Computed values

fcc copper, +3% [111] uniaxial strain / EAM (force field) / strain energy per atom 6.828 meV atom⁻¹ / uniaxial stress σ (positive in tension) 6.238 GPa
LaAgTi2O6 (space group P4/mmm), biaxially strained by +1.2% in the (001) plane / DFT-PBEsol / strain energy per atom 3.117 meV atom⁻¹ / ⟨σ∥⟩ (tension positive) 3.803 GPa
TaNbMo2Se8, 2D slab, +1.5% in-plane uniaxial strain perpendicular to the shortest lattice vector / GFN1-xTB (tight binding) / strain energy per atom 1.522 meV atom⁻¹ / 2D uniaxial stress σ (positive in tension) 1.004 N/m
Li2InPb (space group Fm-3m), biaxially strained by +1% in the (001) plane / PET-MAD-S 1.6 (machine-learned potential) / strain energy per atom 0.434 meV atom⁻¹ / ⟨σ∥⟩ (tension positive) 0.346 GPa
Pb3Cd2Se5 (space group C2/m), biaxially strained by +2% in the (001) plane / DFT (r2SCAN) / strain energy per atom 6.432 meV atom⁻¹ / ⟨σ∥⟩ (tension positive) 1.965 GPa
Mo2Ru3Co (space group Cm), +0.8% uniaxial strain along [010] / SevenNet-l3i5 (machine-learned potential) / strain energy per atom 0.460 meV atom⁻¹ / uniaxial stress σ (positive in tension) 1.257 GPa
L12 MnNi3 (space group Pm-3m), -1% uniaxial strain along [111] / MACE-MPA-0 (machine-learned potential) / strain energy per atom 1.117 meV atom⁻¹ / uniaxial stress σ (positive in tension) -3.140 GPa
GeSiO4 (space group C2), biaxially strained by +0.8% in the (001) plane / rigid-ion Morse (force field) / strain energy per atom 0.807 meV atom⁻¹ / ⟨σ∥⟩ (tension positive) 0.909 GPa
NaLiAg2In4S8 (space group C2), biaxially strained by +1.5% in the (001) plane / DFT-PBE (remark: doubtful: it includes the strain energy of another functional's geometry) / strain energy per atom -2.748 meV atom⁻¹
MgZn4O5 (space group I-4m2), +1% biaxial strain in the (110) plane / rigid-ion Morse (force field) / strain energy per atom 0.520 meV atom⁻¹ / ⟨σ∥⟩ (tension positive) 0.694 GPa
matlockite-type BaFCl, biaxially strained by +1.6% in the (001) plane / DFT-PBE / strain energy per atom 1.690 meV atom⁻¹ / ⟨σ∥⟩ (tension positive) 0.802 GPa
ZrTi3O8 (space group Cm), -1.5% biaxial strain in the (010) plane / rigid-ion Morse (force field) / strain energy per atom 6.526 meV atom⁻¹ / ⟨σ∥⟩ (tension positive) -5.943 GPa